Formula, Symmetry, Functional, Result, experiment
β-BaZn2P2, -, "r²SCAN, of the electrons alone, at long wavelengths", index of refraction 3.260; optical birefringence 0.262, -
MgHgPO4, P1, r²SCAN+rVV10, V/N 15.2 Å^3/atom, -
orthorhombic ZrGeTe4, #36, r²SCAN+D4, "minimum splitting between the top two valence bands near the VBM 0.14 eV; lowest hole effective mass in any crystal direction 0.32 m_0; largest principal effective mass of holes 0.86 m_0; energy separation to the next band at the valence band maximum 0.24 eV; in-plane m*e,max/m*e,min 1.4; smallest principal electron effective mass in the layer plane 0.34 m_0", -
tetragonal Ba2PbZrO6, #127, "a learned potential, harmonic, on a structure that the potential relaxed and DFT didn't", "lowest zone-center optical phonon frequency (MLIP, imaginary shown as negative) 52 cm-1; ML-potential frequency of the top Gamma-point phonon excluding the LO shift 788 cm-1; minimum phonon frequency over cell-doubling q-points with a machine-learned interatomic potential (negative values denote imaginary frequencies) 53 cm-1; frequency of the most unstable phonon mode with a machine-learned interatomic potential (negative, or 0 if all modes are stable) 0 cm-1; MLIP maximum phonon frequency 789 cm-1; average phonon frequency from a machine-learning interatomic potential 275 cm-1", -
monoclinic ScI3Cl2, #15, r²SCAN+rVV10, density ρ 3.58 g/cm^3; atomisation energy per atom 3.25 eV per atom, -
rhombohedral Pd3CdPbS2, #166, r2SCAN, ΔHf -0.48 eV per atom, -
rhombohedral LuTiNbO6, #146, HSE06, high-frequency dielectric constant 4.66; lowest optical phonon frequency at Γ 148 cm-1; highest phonon frequency at Γ with the non-analytical term correction 896 cm-1, -
orthorhombic TlCaCl3, #62, r2SCAN, ΔHf -2.14 eV per atom, -
B1 MnO, -, r2SCAN, conduction-band effective mass 0.33 m_0, -
ZnGeO3 ilmenite, -, rev-vdW-DF2, V/N 10.1 Å^3/atom, -
cubic BaSnO3, Pm-3m, "an independent-particle absorption spectrum (r²SCAN, shifted to G0W0's gap)", Δn at 285 nm 0.000; index of refraction at 285 nm 2.11; calculated absorption onset relative to the band gap 0.47 eV, "refractive index 1.92 (cubic perovskite, single crystal, at 1800 nm)"
monoclinic YbAlF5, #15, r2SCAN, magnetic moment 0.00 μB per atom, -